Au1 La1 Si1(11-20) slab (P-6m2), 10.8 Å film / MS1 / WF: 3.62 eV
purple plague (AuAl2) (Fm-3m), Na substituting for Al, 3.12% Na / TM (remark: doubtful) / density of states N(E) averaged over approximately EF ± 0.4 eV: 0.347 states/eV per atom
Br4 Mn1 Rb2 (I4/mmm), Ba replacing Rb, 1 in 8 / AM05 (remark: doubtful: it includes the strain energy of another functional's geometry) / ΔE_sub: -0.31 eV
Cd2SeTe (P3m1), Zn substituting for Cd (next to 1 Se and 3 Te), 1 in 16 / PBEsol / ΔE_sub: -0.12 eV
Al1 La5 Zn4(110) slab (P4/mmm), 10.4 Å film / PBEsol / density of states N(E) averaged over approximately EF ± 0.2 eV: 0.932 states/eV per atom
Ag2 Br2 Cl3 Cs3(100) slab (I4/mmm), 5.1 Å film / r²SCAN / ionization potential (IP): 5.67 eV
zincblende mercury selenide, Ge replacing Hg, 1 in 16 / r²SCAN / unit cell dimension a: 6.191 Å / average distance from the dopant site to its 4 nearest neighbors: 2.673 Å / relative change in mean atomic volume: 0.364 %
SrZnGa2Sn (Imm2), (100) surface, 6.7 Å film / rMS-RPBEl / WF: 3.79 eV
Y2HfN3 (P-3m1) / PBEsol / lowest zone-center optical phonon frequency (negative if imaginary): 109.1 cm⁻¹
ZrIr2 (Fd-3m) / r2SCAN+rVV10 (remark: doubtful: it includes the strain energy of another functional's geometry) / formation enthalpy: -0.75 eV per atom
ZnO2 (Pa-3) / WC / formation enthalpy: -0.93 eV per atom; vs expt.: formation enthalpy -300 kJ/mol
magnesium boron nitride (Mg3BN3) (P4/mmm), neutral vacancy on the B sublattice, 56-atom cell, from the pure elements / r²SCAN / E_form: 5.32 eV
L12 Fe3Ga, Pb replacing Fe, 1 in 24 / PBEsol / density of states N(E) averaged over approximately EF ± 0.4 eV: 0.645 states/eV per atom / spin polarization P close to the Fermi level: -42.50 % / total spin magnetic moment of the cell: 50.93 μ_B / largest atomic spin magnetic moment: 2.373 μ_B
C1 Cr1 Ga1 Nb1(11-20) slab (P63mc), 4.5 Å film / HSE06 / density of states N(E) averaged over approximately EF ± 0.2 eV: 0.378 states/eV per atom
Ag2 Br6 Ru1 (R-3) / BEEF-vdW / volume per atom: 30.0 Å³/atom
ordered HgSe0.5Te0.5(110) slab (Pmn21), 4.0 Å film / PBEsol / electron affinity: 3.81 eV